Computed values

Calculations on SrH₄P₂O₆ (P1̄) with r2SCAN+rVV10 yield a mean Bader charge (Sr) of 1.71 e, a mean Bader charge (H) of 0.04 e, a mean Bader charge (P) of 3.66 e and a mean Bader charge (O) of -1.53 e. With r²SCAN, we obtain for ScMg₂Cu (Cmcm) an energy of formation of -0.11 eV per atom. With r²SCAN, we obtain for La₄In₅Ge₂ (P2/m) an interband ε2 (3 eV) of 11 and an interband ε2 (5 eV) of 8.3. With r2SCAN+rVV10, we obtain for PbTe (I4/mmm) a mean electron mass of 0.28 electron masses. Experiment gives PbTe (halite, Fm-3m) an electron mass of 0.21 m_e (density-of-states). With r²SCAN, we obtain for CePd₅Ge₃ (Pnma) an electrons per atom (filled shells, Ge 4s) of 1.4, a band centre from the Fermi level (filled shells, Ge 4s) of -9.18 eV, an electrons per atom (filled shells, Ge 4p) of 2.8 and a band centre from the Fermi level (filled shells, Ge 4p) of -3.72 eV. With r2SCAN+rVV10, we obtain for Li₃Pm₃ZrSe₈ (R3̄m) (remark: 4f levels left out) a calculated least direct gap of 1.34 eV. With r2SCAN+rVV10, we obtain for C₂₆H₁₈N₈O₆ (P1̄) an electron density of states mass of 8.5 m_e, an effective density of conduction states at 300 K of 6.2e+20 per cm³, a distance to the next conduction band of 0.06 eV, a hole mass of 31 m_e, a hole density of states mass of 11 m_e and an effective density of valence states at 300 K of 8.9e+20 per cm³. With r²SCAN, we obtain for cubic double perovskite Ba₂BiTaO₆ a bulk over shear modulus of 2.27, a longitudinal sound speed of 5.30 km/s, a transverse sound speed of 2.79 km/s, a mean sound speed of 3.12 km/s, a Debye temperature of 370 K and a minimum lattice thermal conductivity of 0.96 W/(m K). Calculations on the 119Sn Mössbauer parameters of ZnFeSnF₆ (C2) with r²SCAN yield an isomer shift against CaSnO3 or SnO2 (Sn) of 4.45 mm/s, a quadrupole splitting (Sn) of -0.19 mm/s, a field gradient Vzz (Sn) of 2.08 ×10²¹ V/m² and a field gradient's asymmetry (Sn) of 0.92. With r²SCAN, we obtain for PdV₃O₉ (C2/c) an elastic constant (C44) of 13.8 GPa, an elastic constant (C55) of 31.3 GPa, an elastic constant (C66) of 31.5 GPa, an elastic constant (C15) of -5.7 GPa, an elastic constant (C25) of 10.2 GPa and an elastic constant (C35) of 5.7 GPa. With r²SCAN, we obtain for Zn₂Ga₄Al₃ (P3m1) a states at the Fermi level of 0.35 per eV per atom. With r²SCAN, we obtain for Ti₂NH (P3m1) a daylight through a 10 nm film of 23 %, a width of hyperbolic range of 0.00 eV and a mean interband ε2 from 800 to 2500 nm of 36.